Calculated properties

compound & symmetry & case & functional & result \\
\hline
ScRh2Sn2 & P4/nmm & no spin & DFT-r2SCAN & calculated density 8.10 g/cm³; E$_{coh}$ 4.78 eV/atom; total DOS at the Fermi energy 0.646 per eV per atom \\
Ti5V & Amm2 & - & DFT-r2SCAN & rigidity modulus 38 GPa; Young's modulus E 101 GPa \\
FIn$_8$N$_7$Zr$_{16}$ & P-3m1 & spin-paired calculation & DFT-r2SCAN & V/N 18 Å^3/atom \\
Gd3WO6(BO3) & P63 & (21-30) surface & DFT-r2SCAN & surface energy 1.1 J/m² \\